DFT results

adsorbate-free W (110) facet, C atom (in C11H10Co2O5; bonded to O and Co, and to 4 W of the surface) of the adsorbed product of the step CCTBA → CO* + C11H10Co2O5* (CCTBA dissociates at its Co-C bond), surface coverage 0.88 nm⁻² | PBEsol ΔSCF on r2SCAN+rVV10 geometries (remark: its lab check passed, but had no case like this; the product may have lower forms) | core-level C 1s binding energy (from the Fermi level, calibrated to one measured line): 284.77 eV
a-SiO<sub>2</sub> with 4.1 surface OH sites per nm², band of the torsion of CH3 bonded to N (mixed with the antisymmetric Hf-N stretch of N bonded to two C and Hf; rock of CH3 bonded to N; one mode per cell) at the reacting site before the step O-H* + O-Hf(C5H5)(NMe2)2* → (O)2Hf(C5H5)(NMe2)* + HNMe2 (earlier: HfCp(NMe2)3 binds at O-H and loses NMe2 as HNMe2), slab model with a cell area of 1.5 nm² | rev-vdW-DF2 (remark: such values missed their lab check in r2SCAN+rVV10; one small patch, and a learned potential made the glass) | harmonic wavenumber: 327 cm-1
gas-phase protolysis TiCpCl3 + HBr → TiCpBrCl2 + HCl | ωB97X-D3(BJ) | Ti-Br distance (new bond in the first product): 2.36 Å | Ti-Br Mayer bond order (new bond in the first product): 1.11 | Hirshfeld charge on the Ti in the first product: 0.33 e | H-Cl distance (new bond in the second product): 1.28 Å | H-Cl Mayer bond order (new bond in the second product): 0.99
diamond cubic elemental silicon (Fd-3m, No. 227), indium–gold defect pair (In<sub>Si</sub>–Au<sub>Si</sub>), charge 0, spin 1, about C3v symmetry, nucleus: Si with 4 Si at 2.35 to 2.36 Å, 7.73 Å from the atom with the most spin, mean of 6 alike | DD-PBE0 on HSE06 geometries (remark: the ground state is unsure) | net spin on the atom (in its Voronoi cell): 0.013 electrons
monoclinic HfO2 (P21/c), S on O's site next to Ta on Hf's site, charge +1, on the O site with 3 Hf at 2.04 to 2.14 Å, atom: Hf with 6 O at 2.03 to 2.25 Å and 1 S at 2.55 Å, 2.6 Å from the defect | r2SCAN ΔSCF (remark: such values missed their lab check, which had only other elements; the frozen core may make Hf's shifts 10 to 20% too large) | core-level Hf 4f binding-energy shift (relative to the perfect crystal): 0.14 eV | initial-state part of the Hf 4f shift (relative to the perfect crystal): 0.29 eV | final-state (screening) part of the Hf 4f shift (relative to the perfect crystal): -0.15 eV
reaction 5 HfSi(s) + Si2Cl6(g) → 7/2 HfSi2(s) + 3/2 HfCl4(g) | rev-vdW-DF2 (remark: this method missed its lab check, putting depositions too far uphill) | electronic reaction energy: -1.90 eV | reaction free energy with each gas at 1 bar (200 °C): -2.44 eV | reaction free energy with each gas at 1 bar (300 °C): -2.53 eV | reaction free energy with each gas at 1 bar (400 °C): -2.63 eV
Pt (Fm-3m), Ni on Pt's site at the top of the slip by 1/6[11-2] on (111) | r2SCAN (remark: this method probably overstates the magnetism) | Bader charge of Ni (on the site nearest the fault plane): 0.64 e | distance from Ni to its nearest atom (on the site nearest the fault plane): 2.697 Å | Bader charge of Ni (far from the fault): 0.64 e | distance from Ni to its nearest atom (far from the fault): 2.723 Å | relaxation volume (far from the fault): -3.1 Å³
Ni(tmeda)(C2H5)Cl adsorbed on Al-terminated NiAl(100), tmeda: tetramethylethylenediamine | rev-vdW-DF2 (remark: a bond is so stretched that an adsorbate may be little more than its pieces; a pose with a barely broken bond is lower; some starts fell apart, so it may be short-lived) | net Bader charge on the adsorbate: -1.34 e | work function change on adsorption (one adsorbate per 1.49 nm²): -1.16 eV | highest harmonic wavenumber of the adsorbate: 3094 cm-1